First-principles data

Crystal  Symmetry  Method  Result  expt.
rutile GeO2  -  HSE  calculated smallest direct gap 3.82 eV; calculated band gap in the presence of spin-orbit coupling 3.82 eV; density 6.25 g/cc; E_compound − E_competing phases -457 meV atom⁻¹  band gap = 4.68 eV (rutile), optical gap = 5.35 eV (rutile, direct-allowed transition), density = 6.239 g/cm³ (α, tetragonal, 293 K)
Mg2O16Zr7  P-1, triclinic  r²SCAN  formation energy per atom -3.56 eV/atom  -
BaLiP  P6_3/mmc, hexagonal  r2SCAN+rVV10  density 3.82 g/cc; E_compound − E_competing phases -41 meV atom⁻¹; cohesive energy 3.58 eV/atom  -
TlGeTe2  P-421m  r2SCAN+rVV10  total magnetic moment per atom 0.00 μ_B/atom  -